Computed values

crystal; symmetry; system; theory; result
CoCr2S3Se; Imm2; temperature: 600 K; r2SCAN; "third-order anharmonic force in classically sampled thermal configurations as a percent of the harmonic force 24; percentage contribution of four-phonon processes to the scattering of heat-carrying phonons 7; percentage contribution of tunneling to thermal conductivity 3"
AsCa4NSe; I4mm; -; r2SCAN; "dominant Raman mode frequency 371 cm-1; area percentage of the strongest Raman peak 42; Raman efficiency dS/dΩ of the most intense line 500 ×10⁻⁹ per cm per sr; sum of the scattering efficiencies of all Raman lines 1200 ×10⁻⁹ per cm per sr; average electronic contribution to the dielectric constant 6.47"
BaYSe2F; P4/mmm; electrons; r2SCAN+SOC; "thermopower at 300 K for a doping level of 1e+18 cm⁻³ -396 uV/K; thermopower at 300 K for a doping level of 1e+19 cm⁻³ -206 uV/K; thermopower at 300 K for a doping level of 1e+20 cm⁻³ -66 uV/K"
TlIO3 (thallium iodate); R3m; conduction-band electrons; HSE06+SOC; "thermopower at 900 K for a doping level of 1e+18 cm⁻³ -556 uV/K; thermopower at 900 K for a doping level of 1e+19 cm⁻³ -360 uV/K; thermopower at 900 K for a doping level of 1e+20 cm⁻³ -178 uV/K"
Ba(AsF6)F; P-1; -; r2SCAN; theoretical bandgap energy 4.96 eV
Cu3VTe3S; R3m; -; r2SCAN; "NLO coefficient d_powder 25.2 pm/V; max. d_SHG (all polarizations parallel) 35.4 pm/V; Miller δ 0.041 pm/V"
Cr8Cu3S16Sn; R3m; temperature: 600 K; r2SCAN; "50% thermal conductivity accumulation frequency at 100 nm grain size 65 cm-1; 90% thermal conductivity accumulation frequency at 100 nm grain size 152 cm-1"
CuLuS2; P3m1; -; r2SCAN; "wavenumber ν̃ of the most intense IR line 205 cm-1; integrated molar absorption coefficient of the strongest IR band 921 km/mol; total intensity of the IR-active modes 1208 km/mol; maximum polar-mode LO frequency ω_LO 360 cm-1"
Ba2S3Sr; P-3m1; holes; HSE06+SOC; "peak τ-scaled power factor σS²/τ at 300 K 17 ×10¹⁰ W/(m K² s); peak τ-scaled power factor σS²/τ at 600 K 49 ×10¹⁰ W/(m K² s); peak τ-scaled power factor σS²/τ at 900 K 69 ×10¹⁰ W/(m K² s)"
Ge4Li4Sm3; Immm; -; r2SCAN; "Li RMS displacement per axis at 0 K 0.083 Å; Sm RMS displacement per axis at 0 K 0.035 Å; Ge RMS displacement per axis at 0 K 0.043 Å"
Ca2MgP2; Cmc2_1; temperature: 300 K; r2SCAN; "phonon frequency at which cumulative κ_lat reaches 50% of the total 64 cm-1; phonon frequency at which cumulative κ_lat reaches 90% of the total 189 cm-1"
SrCaFe2As2F2; P4mm; at 300 K; r2SCAN; "third-order anharmonic force in classically sampled thermal configurations as a percent of the harmonic force 20; percentage contribution of four-phonon processes to the scattering of heat-carrying phonons 16; percentage contribution of tunneling to thermal conductivity 3"
MnOS4Zn4; Cm; -; r2SCAN; "highest phonon frequency ω_max 489 cm-1; frequency of the uppermost LO branch as q → 0 488 cm-1; mean phonon frequency 226 cm-1; Debye temperature from the mean lattice vibrational frequency 434 K; largest phonon band gap 55 cm-1; zero-point energy 42.1 meV per atom"
CdSe2Zn; R3m; -; r2SCAN+rVV10 and r2SCAN; "maximum e_33 over all directions 0.16 C/m2; piezoelectric coefficient d_33 maximized over crystal orientation 2.8 pC/N; maximum shear piezoelectric charge constant 5.4 pC/N; magnitude of the hydrostatic piezoelectric strain constant 0.4 pC/N; maximum longitudinal g coefficient 32.2 mV m/N; maximum piezoelectric coupling k² for the thickness mode 0.3 %"
NaCr3O8; C2/m; at 300 K; r2SCAN+U; "heat-carrier mean free path (median) 6.9 nm; median v_g of heat-carrying phonons 2.7 km s⁻¹; median phonon scattering time for heat-carrying modes 2.5 ps"
La2OS2; P21/c; at 600 K; r2SCAN; "heat-carrier mean free path (median) 19 nm; median v_g of heat-carrying phonons 2.4 km s⁻¹; median phonon scattering time for heat-carrying modes 7.2 ps"